Computed values

formula; case; theory; remark; stable charge across the gap of 4H-SiC [e]
near-interfacial Si DB (three back bonds to O) with added F in a stack of SiO2 on {0001}-oriented 4H-SiC; 4.6 Å into the amorphous SiO2 from interface 1, the Si face, (0001), of 4H-SiC against SiO2; HSE06; "one site in one model; shallow levels aren't counted; a lower structure may be missing"; 0.00